First-principles data

Compound & Symmetry & Method & Result \\
\hline
Al₅CoRh₄ & #123 & PBEsol+DMFT & maximum long-time d-shell magnetic moment in the paramagnetic phase 0.265 μB; highest instantaneous on-site magnetic moment of the d electrons 1.359 μB; mass enhancement factor 1.339 \\
Ti2Fe2Ir4CoNi3Ga4 & Fmm2 & PBEsol+DMFT & maximum long-time d-shell magnetic moment in the paramagnetic phase 2.350 μB; highest instantaneous on-site magnetic moment of the d electrons 2.613 μB \\
CrCsO₈S₂ & #147 & PBEsol+DMFT & maximum long-time d-shell magnetic moment in the paramagnetic phase 2.942 μB; highest instantaneous on-site magnetic moment of the d electrons 3.075 μB \\
Fe₂KSe₂ & #139 & PBEsol+DMFT & maximum long-time d-shell magnetic moment in the paramagnetic phase 2.625 μB; highest instantaneous on-site magnetic moment of the d electrons 2.821 μB \\